Crystal; Space group; Method; Remark; Result
Cu₂GaAlS₄; I-4, No. 82; DFT-HSE06; -; "bulk modulus in HSE06 80 GPa; shear modulus in HSE06 37 GPa; Young's modulus in HSE06 95.5 GPa"
CuCdGaS3; Cc; HSE06+D3; -; "bulk modulus in HSE06 78 GPa; shear modulus in HSE06 28 GPa; Young's modulus in HSE06 74 GPa; mean sound speed 2.717 km/s; shear modulus of the softest plane and direction 15.6 GPa"
Sb4Te2S; R-3m; HSE06+D3; relaxed again to a c axis 11% shorter than its try's; "bulk modulus in HSE06 54 GPa; shear modulus in HSE06 28 GPa; Young's modulus 72.3 GPa"
CaPb₃Te₄; Cmmm, No. 65; DFT-HSE06; -; "bulk modulus in HSE06 41 GPa; shear modulus in HSE06 25 GPa; Young's modulus in HSE06 62 GPa"
EuZnSi; P63/mmc; DFT-HSE06; -; "bulk modulus in HSE06 51 GPa; shear modulus in HSE06 43 GPa; Young's modulus in HSE06 100 GPa"
LaGdO₂; R-3m, No. 166; DFT-HSE06; -; "bulk modulus in HSE06 116 GPa; shear modulus in HSE06 83 GPa; Young's modulus in HSE06 201 GPa"
RbZn4As3; P4/mmm; DFT-HSE06; -; "bulk modulus in HSE06 35 GPa; shear modulus in HSE06 20 GPa; Young's modulus in HSE06 49.8 GPa"
BaHf(BO₃)₂; R-3c, No. 167; DFT-HSE06; -; "bulk modulus in HSE06 97 GPa; shear modulus in HSE06 38 GPa; Young's modulus in HSE06 101 GPa"
Sr₃Y₄O₉; R32, No. 155; DFT-HSE06; -; "bulk modulus in HSE06 118 GPa; shear modulus in HSE06 53 GPa; Young's modulus in HSE06 137 GPa"
InTeS; P2₁/c, No. 14; DFT-HSE06; -; "bulk modulus in HSE06 32 GPa; shear modulus in HSE06 16 GPa; Young's modulus in HSE06 41 GPa"
V5B6; Cmmm; DFT-HSE06; -; "bulk modulus in HSE06 309 GPa; shear modulus in HSE06 260 GPa; Young's modulus in HSE06 610 GPa"
Eu2IrGa3; P63/mmc; DFT-HSE06; -; "bulk modulus in HSE06 70 GPa; shear modulus in HSE06 47 GPa; Young's modulus in HSE06 115 GPa"